Computed values

MGGAC run on Cd6S5Se [C222], neutral Cd vacancy (next to 4 S), 24-atom cell (remark: doubtful: the moment doesn't fit the electron count, so bands are partly filled on this k-mesh) finished: total magnetic moment per cell = 1.778 Bohr magnetons, highest spin magnetic moment among all atomic sites = 0.235 Bohr magnetons
DFT-LDA run on monoclinic ordered AlP0.4As0.4Sb0.2 [Cm], substitutional germanium on the aluminum site (next to 1 As and 3 P), substitution level 1/15 (remark: doubtful) finished: total magnetic moment per cell = 0.245 Bohr magnetons, highest spin magnetic moment among all atomic sites = 0.044 Bohr magnetons
GGA-PBEsol run on rhombohedral lanthanum gallium oxide [R-3c], substitutional chromium on the gallium site, substitution level 1/8 finished: total magnetic moment per cell = 3 Bohr magnetons, highest spin magnetic moment among all atomic sites = 2.407 Bohr magnetons
DFT-LDA run on NaLa2TaO6 [R3], neutral La vacancy (site 1 of 2), 30-atom cell finished: total magnetic moment per cell = 2.999 Bohr magnetons
OFR2 run on K3CrO8 [I-42m], neutral O interstitial, 24-atom cell finished: total magnetic moment per cell = 2 Bohr magnetons, highest spin magnetic moment among all atomic sites = 1.125 Bohr magnetons
r2SCAN+rVV10 run on monoclinic MnZn2O3 [Cc], neutral hydrogen interstitial defect, supercell size: 36 atoms (remark: doubtful) finished: total magnetic moment per cell = 0.033 Bohr magnetons, highest spin magnetic moment among all atomic sites = 4.104 Bohr magnetons
r2SCAN meta-GGA run on cubic strontium titanium oxide, substitutional indium on the strontium site, substitution level 1/8 finished: total magnetic moment per cell = 1 Bohr magnetons, highest spin magnetic moment among all atomic sites = 0.469 Bohr magnetons
r2SCAN meta-GGA run on rhombohedral In2S3 (indium sulphide) [R-3c], substitutional copper on the indium site, substitution level 1/12 finished: total magnetic moment per cell = 2 Bohr magnetons, highest spin magnetic moment among all atomic sites = 0.575 Bohr magnetons